DFT results

Compound	Space group	System	Method	Remark	Surface energy [J/m2]	lab value
Ga5Sr3(0001) surface	P63/mmc, #194	-	r²SCAN	-	0.59	-
Hf4AlC3	P63/mmc	(10-11) surface	r²SCAN	-	2.33	-
ScTi2PtN	I4/mcm	(110) surface	r²SCAN	-	2.31	-
Mg4Mn5Te3O18	P-1	(001) surface	r2SCAN+U	may be polar	1.10	-
baddeleyite-type NbON(100) surface	-	-	r²SCAN	-	1.31	-
Sn3Ti5O(10-12) surface	P63/mcm, #193	-	r²SCAN	-	1.38	-
NbSe4(100) surface	P4/mcc, #124	-	r²SCAN	-	0.12	-
γ-Y2Si2O7(001) surface	-	-	r²SCAN	-	1.40	-
Tl9SmTe6	I4/m	(112) surface	r2SCAN+rVV10	-	0.36	-
Al2GaSb3(33-1) surface	Cc, #9	-	r2SCAN+rVV10	-	0.74	-
Nb31TiN32(100) surface	Pm-3m, #221	-	r²SCAN	perhaps lowered by a distortion	1.15	-
Ga2TeSe4(101) surface	I4/m, #87	-	r²SCAN	-	0.33	-
Bi3AsS3(100) surface	P21/m, #11	-	r2SCAN+rVV10	-	0.37	-
PdPrSb2(102) surface	P4/nmm, #129	-	r²SCAN	-	0.77	-
Lu3Cu3Ga8	Immm	(011) surface	r²SCAN	-	1.17	-
HgMg2Te3(132) surface	Imm2, #44	-	r2SCAN+rVV10	-	0.39	-
ordered Ba0.9375Sr0.0625Zr0.75Ti0.25O3(100) surface	Cm, #8	-	r²SCAN	-	1.15	-
MgZn3Te4	I-42m	(103) surface	r2SCAN+rVV10	-	0.60	-
Au4Cu(01-15) surface	R-3m, #166	-	r²SCAN	-	0.95	Cu0.2Au0.8 (alloy): mean surface energy = 1.14 J/m² (1123 K)
Zn2BeO3	Cc	(010) surface	r2SCAN+rVV10	-	1.41	-
inverse Heusler Fe2CoSi	F-43m	(331) surface	GGA-PBEsol	-	2.80	-
Ba3ZnSb2O9	P63/mmc	(0001) surface	r²SCAN	-	0.93	-
PrAsO(130) surface	Imm2, #44	-	r²SCAN	-	0.78	-
InO	Pbca	(111) surface	r²SCAN	-	0.95	-
V6O13(001) surface	C2/m, #12	-	r²SCAN	-	0.40	-
Al3O3N(01-12) surface	R-3m, #166	-	r2SCAN+rVV10	may be polar	2.20	-
InCdPSe(01-18) surface	R3m, #160	-	r2SCAN+rVV10	-	0.65	-
TiSc4N5(001) surface	I4/mmm, #139	-	r²SCAN	-	1.34	-
VAl15Y16O48(120) surface	P-1, #2	-	r²SCAN	-	1.66	-
Ca3SnTe4	P4/mmm	(001) surface	r²SCAN	-	0.28	-
HoNi4In6	I-42m	(310) surface, no spin	r²SCAN	-	1.28	-
GaRhTa(101) surface	Pnma, #62	-	r²SCAN	-	1.98	-